DFT results

hexagonal SrPd<sub>3</sub>AgAu (P-6m2) / DFT (r2SCAN) / plasma frequency ω<sub>p</sub>: 3.95 eV / Fermi velocity v<sub>F</sub> (rms): 5.78 ×10⁵ m/s / λ × ρ<sub>0</sub>: 19.6 ×10⁻¹⁶ Ω m² / minimum plasma energy ħω_p: 3.54 eV / ω<sub>p</sub>,max: 4.67 eV / best-axis ρλ: 17.4 ×10⁻¹⁶ Ω m²
hexagonal Sr<sub>2</sub>Ca<sub>3</sub>Sb<sub>3</sub> (P6<sub>3</sub>/mcm) / r²SCAN+rVV10 / unsigned quadrupole coupling constant (QCC) of Ca: 3.06 MHz / maximum calcium nuclear quadrupole resonance (NQR) frequency: 0.628 MHz / electric field gradient V<sub>zz</sub> at Sb: 5.42 ×10²¹ V/m² / EFG asymmetry parameter η at the Sb site: 0.67 / unsigned quadrupole coupling constant (QCC) of Sb: 71.1 MHz / maximum antimony nuclear quadrupole resonance (NQR) frequency: 19.9 MHz